Calculated properties

Q: What does DFT (r2SCAN) give for HfTa2SiC4 in P3m1?
A: The density of states within about 0.2 eV of the Fermi energy is 0.501 states/eV per atom, the Voigt–Reuss–Hill shear modulus is 72.50 GPa, the aggregate Young's modulus Y (VRH) is 193.1 GPa, the elastic constant C11 is 316.2 GPa, the elastic constant C12 is 127.6 GPa and the elastic constant C13 is 141.7 GPa.

Task: estimate the hybrid DFT (HSE06) result for SrMg2Au2Pb2 in R-3m.
Answer: density of states within about 0.2 eV of the Fermi energy 0.237 states/eV per atom